DFT results

When NaCl-type CaO with 4 Mg substituted for Ca per 16 formula units (one quasi-random structure, cell and atomic positions fully optimized) is calculated with LDA (remark: not checked against measurements), the ΔE_mix vs. 0.75 CaO + 0.25 MgO, both rock salt is 138.1 meV per formula unit.